Simulation summary

When the dissociation of Ru(cyclo[CCHCHCHCH])* into Ru* and cyclo[CCHCHCHCH]* on the Al-terminated RuAl(100) surface is calculated with optB88-vdW//rev-vdW-DF2 (remark: this method puts whole depositions too far uphill), the ΔE_rxn (species adsorbed separately) is 0.71 eV.
We ran one-shot HSE06 on r2SCAN+rVV10 orbitals and geometries on an isolated slab of 6 cation layers cleaved from bulk α-Al2O3 (corundum, R-3c) along the (11-20) plane (indices for (a, b, c) = (4.8, 4.8, 13.0) Å, 5 H2O(ads) per 36 Å² on each side) (remark: the same calculation in r2SCAN+rVV10 missed its lab check) and found that its γ_surf (mean of both faces, relative to the crystal and free H2O at 0 K) is -0.46 J/m^2 and its reaction energy per H2O taken up by the bare film (negative if exothermic) is -1.147 eV.